Simulation summary

Calculations on KSrHgP in F4̄3m, cubic with PBEsol yield a m_e* of 0.19 mₑ.